Simulation summary

MgLaZn$_2$In (I$\bar{4}$m2, #119), Pb substitutional on In, on 1 of 5 sublattice sites
functional: r2SCAN
substitution energy: 0.1 eV

rock-salt MgSe (Fm$\bar{3}$m, #225), Au substitutional on Mg, on 1 of 16 sublattice sites
functional: r2SCAN
substitution energy: 4.3 eV

MgZr2N3 (Pnma), Co substituting for Mg, 1 in 8
functional: PBEsol
substitution energy: 2.9 eV

L10 MnAl, Bi substitutional on Mn, on 1 of 16 sublattice sites
functional: HSE06
remark: doubtful
substitution energy: 2.1 eV